Ag5BeF4 (space group P4/n) by DFT-r2SCAN → net moment 0.00 μB per atom
Al<sub>3</sub>CuMg<sub>2</sub> (space group P6<sub>3</sub>/mmc) by DFT-r2SCAN → density 3.18 g/cm³, energy above competing phases 15 meV/atom, cohesive energy 3.13 eV/atom, states at Fermi level 0.33 per eV per atom
cubic rubidium lead bromide (space group Pm-3m) by r2SCAN+rVV10 → share of Pb s in the valence edge 30 %
boron nitride (space group F-43m) by DFT-r2SCAN → density 3.50 g/cm³, energy above competing phases 59 meV/atom, cohesive energy 6.81 eV/atom [observed: density 3.48 g/cm³ (cubic, theoretical full density), cohesive energy 6.7 eV per atom (zincblende)]
Sn<sub>2</sub>PbF<sub>6</sub> (space group P-1) by DFT-HSE06 → calculated least direct gap 4.38 eV
Co<sub>2</sub>HfSc<sub>2</sub> (space group I4/mmm) by DFT-PBE → volume 17.8 Å³ per atom
Os<sub>2</sub>Si<sub>3</sub>C (space group I-4m2) by DFT-r2SCAN → energy of formation 0.09 eV per atom
chromium nitride (space group I4/mmm) by DFT-r2SCAN → calculated band gap 0.00 eV
TlIn3S5 (space group C2/m) by DFT-HSE06 → calculated least direct gap 2.68 eV, density 5.33 g/cm³, energy above competing phases -3 meV/atom
Sc2V7O10 (space group P-1) by r2SCAN+U (remark: the magnetic order is undecided) → net moment 0.16 μB per atom
Cr<sub>2</sub>MnLiO<sub>6</sub> (space group R3) by DFT-r2SCAN → largest atomic moment 2.55 μB, magnetisation 0.00 T, lead of parallel spins over the best other order -8 meV per magnetic atom
InSiI<sub>5</sub> (space group P2/c) by r2SCAN+rVV10 → density 3.77 g/cm³, energy above competing phases 52 meV/atom, cohesive energy 2.55 eV/atom
Ni<sub>4</sub>CaCsAs<sub>4</sub> (space group P4/mmm) by DFT-r2SCAN → density 5.96 g/cm³, cohesive energy 3.86 eV/atom, states at Fermi level 0.63 per eV per atom
In<sub>2</sub>Ni<sub>5</sub>Co (space group Amm2) by DFT-r2SCAN → volume 12.8 Å³ per atom
Ba5Zn2ON4 (space group I4/mmm) by DFT-r2SCAN → density 5.53 g/cm³, energy above competing phases 6 meV/atom, cohesive energy 3.89 eV/atom
Re<sub>2</sub>Mo<sub>5</sub>C<sub>5</sub> (space group P-6m2) by DFT-r2SCAN → bulk modulus 358 GPa